Simulation summary

Crystal	Symmetry	System	Method	Remark	Highest Γ-point phonon frequency [1/cm]
Sc3CoIn2	P4/mmm	+1.2% biaxial strain in the (110) plane	r²SCAN	without LO-TO splitting	261